Computed values

| crystal | symmetry | theory | result |
|---|---|---|---|
| Fe5NbO11Sr | P63mc | r2SCAN+U | density 5.17 g/cm³; energy above competing phases 40 meV/atom |
| CrLi3N3Y | R-3 | r2SCAN | density 4.00 g/cm³; cohesive energy 4.29 eV/atom |